When a neutral In vacancy (VIn) in ZnInNO (Pmc21) (supercell size: 32 atoms) is calculated with r2SCAN, the mean outward shift of the defect site's first shell of neighbours is 0.241 Å and the largest shift of a host atom is 0.334 Å.
When a Te substitutional on S (TeS) (4-fold site) in silver aluminum sulfide (AgAlS2) (P3m1) (doped with 12.5% tellurium) is calculated with HSE06, the computed widest gap near the Fermi level is 1.979 eV and the computed gap between filled and empty levels is 1.979 eV. As measured, undoped AgAlS2 (chalcopyrite, I-42d) has a band gap of 3.13 eV.
When the Pt-Ag-Cu compound Pt9AgCu2 (P4/mmm) is calculated with PBEsol, the density of states within about 0.4 eV of the Fermi level is 0.852 states/eV per atom.
When Na3Sn2F6Cl (R-3c) is calculated with TM (remark: doubtful: it includes the strain energy of another functional's geometry), the energy of formation is -2.46 eV/atom.
When a neutral interstitial H atom (H_i) in hafnium tin germanide (Hf4SnGe) (P4/mcc) (supercell size: 24 atoms, reference: pure elements) is calculated with LDA (remark: doubtful: it includes the strain energy of another functional's geometry), the defect formation energy is -1.41 eV.
When scandium copper oxide (Sc5Cu5O13) (P1) is calculated with r2SCAN, the largest spin moment on one atom is 0.595 μB.
When zirconium molybdenum germanide (Zr2MoGe2) (P4/mbm) is calculated with r2SCAN, the density is 7.878 g/cm³, the mean distance to the nearest neighbour is 2.625 Å, the lattice constant a is 6.828 Å, the lattice constant c is 3.831 Å and the mean distance from Zr to its 6 nearest neighbours is 2.791 Å.
We ran HSE06 on the (110) surface plane of Ti-W-Co compound Ti3WCo2 (P4/mmm) (8.6 Å thick film) (remark: doubtful: it includes the strain energy of another functional's geometry) and found that its surface energy is 2.39 J/m2.